Crystal  Symmetry  Functional  Remark  Calculated excess of the least direct gap over the band gap in TASK [eV]
LaSmGaAlO6  Pc, no. 7  TASK  4f levels left out  0.08
CaMgAl2Si2N6  Pc, no. 7  TASK  -  0.14